When the reaction La-O + NH3 → La-NH2 + H-O of one molecule with one La-O bond in La2Hf2O7 in non-crystalline form (one 2.41 Å site chosen for low transition-state and product energies, attacked La having 6 O nearest neighbours, leaving O having 1 Hf and 2 La, at angles of 86° and 117° to the bond) is calculated with r²SCAN+rVV10 (remark: not checked against measurements; a learned potential made the glass; other bonds change too; the search is unsure in glasses with a metal; the energy may include a settling of the glass), the reactant complex energy with respect to the isolated molecule and the empty glass is -0.12 eV.
We ran r²SCAN on r²SCAN+rVV10 geometries on the reaction Si-H + H2 → Si-H + H2 of one molecule with one Si-H bond in hydrogenated amorphous silicon carbon nitride (SiCN:H) with 21 at.% H (model composition Si46N32C26H28) (at a representative 1.49 Å Si–H bond, with the attacked Si coordinated by 1 H, 2 N and 1 C, and the leaving H by 1 Si) (remark: not checked against measurements; the glass is a bond-switching model; this glass's gap and easiest reactions may be those of defects) and found that its reactant complex energy with respect to the isolated molecule and the empty glass is -0.05 eV.